Simulation summary

compound, space group, case, functional, remark, result
CdInGaTe2S2, P1, -, HSE06, -, theoretical minimum direct band gap 1.902 eV
CsNaTiO3, Cmcm, -, SCAN, doubtful: it includes the strain energy of another functional's geometry, formation energy per atom -2.7 eV per atom
Hg3ZnTe4, Amm2, -, HSE06, -, volume 34 Å³ per atom
ZnInAlS4, I-4, at the lattice parameters of ZnGaAlS4, HSE06+BSE, -, refractive index at 589 nm including excitonic effects 2.573
KAgSe, P63/mmc, -, HSE06, -, theoretical electronic band gap 1.0 eV
CsK2AsO4, I-42m, pressure: 5 GPa, HSE06, -, theoretical minimum direct band gap 5.800 eV
CaPtAs2O8, C2/m, biaxially strained by +2% in the (001) plane, r2SCAN, -, theoretical minimum direct band gap 2.058 eV
Nb2Al, I4/mmm, -, MACE-MPA-0 (machine-learned potential), -, volume 17 Å³ per atom